| Compound | Symmetry | Case | Method | Remark | Result |
|---|---|---|---|---|---|
| gas-phase protolysis Ni(Me-amd)2 + N2H4 → Ni(Me-amd)(NH2NH) + HMe-amd | - | HMe-amd: N,N'-dimethylacetamidine, Me-amd: N,N'-dimethylacetamidinate | transition-state theory with Eckart tunneling on ωB97M-V//ωB97X-D3(BJ) | this method missed its lab check on rates; overstated, as the saddle lies below the reactants | log10 of the reaction probability per collision (100 °C, high-pressure limit) -4.1; log10 of the reaction probability per collision (200 °C, high-pressure limit) -3.1; log10 of the reaction probability per collision (300 °C, high-pressure limit) -3.3; log10 of the reaction probability per collision (400 °C, high-pressure limit) -3.6 |
| EtOH adsorbed on α-quartz SiO2(10-10) with 7.6 vicinal silanols per nm² | - | molecular adsorption, coverage 0.76 nm⁻² | r²SCAN+rVV10 | - | shortest hydrogen bond (O-H···O, from the surface's H to the acceptor) 1.51 Å; largest change in O-H bond length on adsorption 0.017 Å; largest change in C-O bond length on adsorption 0.013 Å |
| gaseous BCl2(OtBu) | - | name: (tert-butoxy)dichloroborane | binary-encounter-Bethe (BEB) theory on G0W0 levels//ωB97X-D3(BJ) | not checked against measurements | electron energy at the peak of the ionization cross section 75 eV |
| a (111) superlattice of perovskite CaTiO3 and CaHfO3 | - | 3 and 1 cation planes in turn, stress-free, space group P21/c | DFT (PBEsol) | not checked against measurements | lowest zone-center optical phonon (40-atom cell, no LO-TO splitting) 85 cm-1; highest zone-center optical phonon (40-atom cell, no LO-TO splitting) 810 cm-1 |
| amorphous In-Ga-Zn-O (In:Ga:Zn = 1:2:1) | - | O atom (bonded to 1 In and 3 Zn; 3.23 Å from the defect) at an O vacancy holding one H (charge +1; as H on metal; the missing O was bonded to 2 In, 1 Ga and 1 Zn; nearest metals Zn at 2.0 Å, In at 2.2 Å, In at 2.3 Å, Ga at 2.5 Å and In at 3.3 Å) | r2SCAN meta-GGA | not checked against measurements; a learned potential made the glass; without the cell's charged background, about 0.2 eV higher per unit of positive charge; with the core hole its sign may differ | initial-state O 1s binding-energy shift (relative to its element's mean in the defect-free film) 0.39 eV; initial-state O 1s binding-energy shift (relative to the same atom without the defect) 0.03 eV |
| all-amorphous HfO₂-on-Al₂O₃ stack | - | O atom (bonded to 1 Al at 1.74 Å and 2 Hf at 2.07 to 2.12 Å; 2.3 Å from the defect's centre; 0.5 Å into the amorphous Al2O3 from the interface) at an O vacancy (charge 0; 1.9 Å into the amorphous Al2O3 from the interface) in a stack | PBEsol ΔSCF on HSE06 geometries | atoms' shifts narrowly missed their lab check; one small model of the interface | core-level O 1s binding-energy shift (relative to the mean line inside the amorphous Al2O3 without the defect) -0.21 eV; initial-state part of the O 1s shift (relative to the mean line inside the amorphous Al2O3 without the defect) 0.29 eV; final-state (screening) part of the O 1s shift (relative to the mean line inside the amorphous Al2O3 without the defect) -0.50 eV |
| a single Ni adatom at a B step (with a triangular microfacet) of Pt(111) | - | - | DFT (PBEsol) | - | energy at the step's foot relative to the terrace -0.724 eV |
| GaAs | F4̄3m | F interstitial at the As-core 90° Shockley partial dislocation, Burgers vector 1/6⟨112⟩, line along ⟨110⟩, glide plane (111), core structure: glide set, with the double-period reconstruction, one defect per 16.0 Å of line | r2SCAN meta-GGA | - | distance from F to its nearest atom (at the core, charge -1) 1.99 Å; Löwdin charge of F (at the core, charge -1) -0.51 e; distance of its best site from the core's centre (charge -1) 1.8 Å; excess Voronoi volume of its best site in the clean core (charge -1) 4.4 % |
| monoclinic HfO₂ | - | defect pair of a C-on-O substitution and a W-on-Hf substitution (C_O–W_Hf), charge -2, spin 1, on the O site with 4 Hf at a mean 2.20 Å, about C1 symmetry, nucleus: W with 1 C at 2.04 Å and 6 O at 2.07 to 2.23 Å, part of the defect and with the most spin | HSE06 hybrid DFT | transition-metal guests' couplings missed their lab check; much of the isotropic part may be the PAW potential's error; the PAW potential made test molecules' isotropic parts too large; the orbital term is left out, and may be large; the isotropic part lacks core polarization; in a test radical the isotropic part was over 25% off the all-electron value | principal ¹⁸³W hyperfine value (smallest in size) -145 MHz; principal ¹⁸³W hyperfine value (middle in size) -155 MHz; principal ¹⁸³W hyperfine value (largest in size) -177 MHz |
| Al₂O₃ (amorphous, bare surface) | - | surface Al atom (bonded to 5 O; 3.0 Å below the adsorbate-free surface's top heavy atom) beside reacted InMe3 (split into C2H6In (on O) and CH3 (on Al)), surface concentration Γ = 0.90 nm⁻² | HSE06 ΔSCF on r²SCAN+rVV10 geometries | its lab check passed, but had no case like this; one small patch, and a learned potential made the glass; its calibration, in a metal, may not carry over; other products may be lower | core-level Al 2p3/2 binding energy (from the vacuum level of the adsorbate-free surface, calibrated to one measured line) 80.01 eV |
| monoclinic Ga₂O₃ | - | Ti-on-Ga substitution (Ti_Ga), charge 0, spin 1/2, on the Ga site with 6 O at a mean 2.00 Å, about Cs symmetry, nucleus: O with 2 Ga at 1.84 Å and 1 Ti at 1.96 Å, 1.96 Å from the atom with the most spin | HSE06 hybrid DFT | - | isotropic ¹⁷O hyperfine coupling a 3.95 MHz; axial ¹⁷O hyperfine coupling b (A∥ = a + 2b) 0.61 MHz; quadrupole coupling eQVzz/h of ¹⁷O 5.14 MHz; field-gradient asymmetry η 0.53; net spin on the atom (in its Voronoi cell) -0.004 electrons; net s spin on the atom (in its PAW sphere) -0.001 electrons |
| H₃PO₄-facilitated water attack on cluster-modeled SiO₂ (SiF₃-OSi(OH)F₂) with Si-O bond rupture in an aqueous medium | - | 1 M etchant, 3 more waters treated explicitly, associative channel | B3LYP-D4/C-PCM | this method missed its lab check; a lower path may exist | Gibbs energy rise at 25 °C (between the two points that set ωB97M-V's barrier) 52.4 kJ/mol |
| aqueous conversion of [Pt(C10H12N2O8)]²⁻ (square planar, singlet, ligand bound by 2 amine N and 2 carboxyl O) to [Pt(C10H12N2O8)(H2O)]²⁻ (square planar, singlet, ligand bound by 2 amine N and 1 carboxyl O) | - | balanced by liquid water; ligand, in any protonation state: ethylenediaminetetraacetate | LC-ωPBE-D3(BJ)/SMD//B3LYP-D4 with no outer waters | not checked against measurements | standard Gibbs energy change at 25 °C 26.0 kJ/mol |
| zircon-type ZrSiO₄ | - | Au interstitial defect (Auᵢ) | DD-RSH-CAM | a lower state may be missing; spin-orbit coupling matters here, and is left out; the carriers may be the host's own; less sure for a partly filled d or f shell; this method missed its lab check | transition level above valence band (+3/+2) 2.09 eV; transition level below conduction band (+3/+2) 5.91 eV; transition level above valence band (+2/+1) 2.62 eV; transition level below conduction band (+2/+1) 5.38 eV |
| GaN | - | defect pair of a B-on-Ga substitution and a Cd-on-Ga substitution (B_Ga–Cd_Ga), charge 0, spin 1/2, about C1 symmetry, nucleus: Ga with 4 N at 1.93 to 2.00 Å, 4.39 Å from the atom with the most spin | DD-PBE0 on HSE06 geometries | the isotropic part lacks core polarization | isotropic ⁶⁹Ga hyperfine coupling a 3.91 MHz; axial ⁶⁹Ga hyperfine coupling b (A∥ = a + 2b) 7.16 MHz |
| surface-fluorinated monoclinic ZrO₂(1̄11) (F coverage: 18.0 atoms/nm²) | - | reaction ZrCl* + 3 F* → Zr vacancy + ZrF3Cl(g) at a top Zr atom (originally bonded to 6 F; already out on the surface, 6.4 Å from its lattice site), 1.33 nm² cell of a rebuilt version of the surface | r²SCAN+rVV10 | not checked against measurements; the surface has many rebuilt forms, and lower ones may exist; the surface is metastable, as it has a lower form | desorption energy of the etch product 2.50 eV |